formula & system & method & remark & result \\
\hline
dehydrated surface of amorphous SiO2 bearing strained, exposed Si centers and 1.4 free OH groups per square nanometer & reaction Si2H6 → SiH2(SiH3)* + H* (opening one of the surface's Si-O bonds), 1.45 nm² supercell & r2SCAN+rVV10 & this method missed its lab check on barriers; a lower, reacted state exists; one patch of a glass that a learned potential made; the slab has a lower form & activation barrier (from the adsorbed state) 0.35 eV \\
a free-standing (001) film of 6 cation layers cut from tetragonal (P42/nmc) Hf0.5Zr0.5O2 & indexed on a 3.6 × 3.6 × 5.2 Å cell, Hf and Zr in alternate planes, with 1 HF taken up on each face per 26 Å² cell & r2SCAN+rVV10 & not checked against measurements; the film left that phase as it relaxed, and what it became depends on the search & mean cation Bader charge in cation layer 1 (counted from the surface, mean of both faces) 2.67 e; mean cation Bader charge in cation layer 2 (counted from the surface, mean of both faces) 2.67 e; mean cation Bader charge in cation layer 3 (counted from the surface, mean of both faces) 2.67 e \\